Computed values

Q: What does r2SCAN+rVV10 give for InSnS3 (indium tin sulfide) (space group P-31m)?
A: The lattice thermal conductivity along the most conductive direction at 300 K (dispersion-corrected r2SCAN) is 5.7 W/mK.

Q: What does r2SCAN+D4 give for GeSeS (space group P21/c)?
A: The lattice thermal conductivity along the most conductive direction at 300 K (dispersion-corrected r2SCAN) is 4.0 W/mK.

Q: What does r2SCAN+rVV10 give for tin(II) telluride (space group Pnma)?
A: The lattice thermal conductivity along the most conductive direction at 300 K (dispersion-corrected r2SCAN) is 2.1 W/mK.